DFT results

crystal, symmetry, theory, lowest zone-center optical phonon frequency (negative if imaginary) [cm-1]
Ti₄InSiC₂, P6̄m2, PET-OMat-S (machine-learned potential), 75.35
V₂SnPtS₈, P3m1, rVV10, -138.4